First-principles data

With r²SCAN+rVV10 with HSE06 band edges, we obtain for monolayer HfSe2 on RuAl(110) (remark: this method failed a lab check: a barrier's change between two contacts, against spectra) an n-SBH of 0.29 eV and a p-SBH of 0.846 eV.
With HSE, we obtain for P-4m2 InGaAs2(112) [zincblende (110)] on P-4m2 InGaP2(112) [zincblende (110)], fit 2 (remark: not checked against measurements) a valence band offset Ev(InGaAs2) − Ev(InGaP2) of 0.48 eV and a conduction band offset Ec(InGaAs2) − Ec(InGaP2) of -0.73 eV.
With r²SCAN+rVV10 with HSE06 band edges, we obtain for AlF3 (0001) on a RbSmSe2 (10-14) substrate (remark: 4f levels left out) a valence band offset Ev(AlF3) − Ev(RbSmSe2) of -6.37 eV and a conduction band offset Ec(AlF3) − Ec(RbSmSe2) of 1.86 eV.
Calculations on a Rb2S (111)/Be2C (111) junction with r²SCAN+rVV10 yield a work per unit area to separate the interface into two free surfaces of 0.18 J m-2, a shortest interatomic distance across the interface of 2.62 Å and an interfacial dipole of -3.12 eV.
Calculations on ZnO (000-1) with a TiNi3 overlayer with r²SCAN yield an interfacial energy σ of 1.43 J m-2.
Calculations on an AlP (110)/Ca3SnO (110) junction with r²SCAN+rVV10 yield a work per unit area to separate the interface into two free surfaces of 0.96 J m-2, a shortest interatomic distance across the interface of 2.64 Å and an interfacial dipole of 2.13 eV.
Calculations on Aem2 Ta3S2(010) on P63/mmc Ti(0001) with r²SCAN+rVV10 yield a work per unit area to separate the interface into two free surfaces of 2.63 J m-2, a shortest interatomic distance across the interface of 2.32 Å and a contact potential difference (CPD) of 0.30 eV.
With r²SCAN+rVV10, we obtain for P-6c2 BaTiSi3O9(11-20) on Fd-3m ZnAl2O4(111) a shortest interatomic distance across the interface of 1.63 Å.